Computed values

MgZnCdSe2Te (space group Cm, monoclinic) by optB88-vdW+U (remark: doubtful: it includes the strain energy of another functional's geometry) → E_mix (ref. MgZn2Se2Te and MgCd2Se2Te, both P3m1) -0.422 meV per atom